[PBEsol] MgBeSi2As4 (I-4) (remark: without LO-TO splitting): highest Γ-point phonon frequency = 478 1/cm